Simulation summary

formula	space group	theory	result
C8H12NNaO10	P-1, No. 2	r²SCAN+rVV10	Vzz(Na) 0.95 ×10²¹ V/m²; Na-site field-gradient asymmetry parameter 0.10; size of the Na NMR quadrupolar coupling CQ 2.39 MHz; highest NQR transition frequency for Na 1.20 MHz; Vzz(N) -2.47 ×10²¹ V/m²; N-site field-gradient asymmetry parameter 0.26
In1 Mn1 Pt6	P4/mmm, No. 123	r2SCAN meta-GGA	minimum Mn–Pt interatomic distance 2.76 angstrom; NN Pt–Pt separation 2.76 angstrom; minimum Pt–In interatomic distance 2.80 angstrom
CuAg2Au9	P4/mmm	r2SCAN meta-GGA	CIE L* 84; CIE 1976 a* coordinate 10; CIE b* 21; C* 23
Hf1 N1 Ni1 O1	P2_1/m, No. 11	r2SCAN meta-GGA	net spin moment 0.00 μB per atom
Cr2 Nb1 Ni9	P4/mmm, No. 123	r2SCAN meta-GGA	net spin moment 0.46 μB per atom
As4 Ba3 Ga2	C2/c, No. 15	r²SCAN+rVV10	B/G 2.73; longitudinal speed of sound 3.47 km/s; sound velocity vT (shear mode) 1.72 km/s; average elastic wave velocity vm 1.93 km/s; Debye temperature TD 185 K; minimum lattice thermal conductivity 0.40 W/mK
Nb1 Rh5 Zn4	P4/mmm, No. 123	r2SCAN meta-GGA	CIE L* 78; CIE 1976 a* coordinate -1; CIE b* 2; C* 3
Cu1 Pr1 Sn2	Cmcm, No. 63	r2SCAN meta-GGA	average partial charge on praseodymium by Bader partitioning 1.46 e; average partial charge on copper by Bader partitioning -0.44 e; average partial charge on tin by Bader partitioning -0.51 e
LiMnH3	Pmmn	r2SCAN meta-GGA	saturation magnetic polarisation Js 0.98 T; P(EF) -76 %
Cu2 O12 S3	C2/c, No. 15	r2SCAN meta-GGA	mean Cu Bader volume 9.5 Å³; mean S Bader volume 3.6 Å³; mean O Bader volume 15.2 Å³
B1 Pd2 Pt6	Fm-3m, No. 225	r2SCAN meta-GGA	partial DOS of Pd 4d states at EF per eV and Pd atom 1.37; partial DOS of Pt 5d states at EF per eV and Pt atom 1.27; partial DOS of B 2p states at EF per eV and B atom 0.061
I4 Pb1 Ra1	C2/m, No. 12	HSE06 hybrid DFT	calculated smallest direct band-gap energy Eg,dir 3.52 eV; calculated E_gap with SO coupling 2.72 eV; calculated minimum vertical band gap in the presence of SOC 2.91 eV